Simulation summary

PBEsol on HSE06 geometries gives C on B's site next to O on N's site in BN (F-43m) (charge +1, spin 1/2, about C3v symmetry, nucleus: B with 4 N at 1.54 to 1.58 Å, 2.33 Å from the atom with the most spin, mean of 3 alike) an isotropic ¹¹B hyperfine coupling a of 24.0 MHz, an axial ¹¹B hyperfine coupling b (A∥ = a + 2b) of 2.38 MHz, a quadrupole coupling eQVzz/h of ¹¹B of 0.53 MHz and a net spin on the atom (in its Voronoi cell) of 0.026 electrons.